{"formula": "MnAu2Ga", "sg": "Fm-3m, No. 225", "case": "under uniaxial strain of +1.2% in the [110] direction", "xc": "HSE06", "net magnetic moment [μB/atom]": 1.12}
{"formula": "K4H4TeSSe2", "sg": "Cm", "xc": "HSE12s", "lowest optical phonon at the zone centre (negative if imaginary) [cm⁻¹]": 36.30}
{"formula": "ZrW2SSe5", "sg": "P3m1, No. 156", "xc": "PBEsol", "density of states within about 0.2 eV of the Fermi level [states/eV per atom]": 0.340}
{"formula": "Bi3SbS4Br4", "sg": "P1, No. 1", "xc": "HSE06+D3(BJ)", "computed band gap [eV]": 2.04}
{"formula": "potassium bismuthide (K3Bi)", "sg": "P63/mmc, No. 194", "case": "with the lattice vectors of K3Sb", "xc": "GLLB-SC", "computed band gap [eV]": 1.83}
{"formula": "V2CuC", "sg": "R-3m, No. 166", "xc": "LDA", "remark": "doubtful: it includes the strain energy of another functional's geometry", "formation energy [eV/atom]": -0.25}
{"formula": "CaGa2Al2", "sg": "P4/nmm, No. 129", "xc": "PBEsol", "formation energy [eV/atom]": -0.33}
{"formula": "Lu3CuO6", "sg": "P-1, No. 2", "xc": "MACE-MPA-0 (machine-learned potential)", "remark": "without LO-TO splitting", "highest zone-center phonon frequency [cm-1]": 614}